Task: estimate the DFT-r2SCAN result for a (101̄1)-oriented surface of Th2Zn17-type Y₂Fe₁₇.
Answer: surface energy per unit area 1.9 J m-2

Task: estimate the DFT-r2SCAN result for a (001)-oriented surface of NaVO₂(SeO₄)·H₂O (space group P2₁/c).
Answer: surface energy per unit area 0.2 J m-2

Q: What does r²SCAN+rVV10 give for a (032)-oriented surface of Ag₂BeSiS₄ (space group Pc) (remark: perhaps lowered by a distortion)?
A: The surface energy per unit area is 0.5 J m-2.

Q: What does DFT-r2SCAN give for a (111)-oriented surface of chalcopyrite CuGaS₂ (remark: may be polar)?
A: The surface energy per unit area is 0.7 J m-2.

Q: What does DFT-r2SCAN give for a (001)-oriented surface of Sr₂MnRuO₆ (space group I4/m)?
A: The surface energy per unit area is 1.1 J m-2.

Q: What does DFT-r2SCAN give for a (001)-oriented surface of BaAl₄O₇ (space group C2/c)?
A: The surface energy per unit area is 1.3 J m-2.

Task: estimate the r²SCAN+rVV10 result for a (001)-oriented surface of (H₃O)₂TiF₆ (space group P4₁2₁2).
Answer: surface energy per unit area 0.1 J m-2

Task: estimate the DFT-r2SCAN result for a (510)-oriented surface of Ti₅O₂ (space group C2/c).
Answer: surface energy per unit area 2.0 J m-2

Q: What does DFT-r2SCAN give for a (221)-oriented surface of Ti₃Sn (space group Pm3̄n)?
A: The surface energy per unit area is 1.8 J m-2.

Task: estimate the DFT-r2SCAN result for the (112) surface of MgNiP (space group Pnma) (no spin).
Answer: surface energy per unit area 1.1 J m-2

Q: What does DFT-r2SCAN give for the (21-30) surface of Ge3N4 (space group P31c) (remark: may be polar)?
A: The surface energy per unit area is 2.2 J m-2.

Q: What does DFT-r2SCAN give for the (21-30) surface of Ni2Ga (space group P63/mmc) (no spin)?
A: The surface energy per unit area is 1.9 J m-2.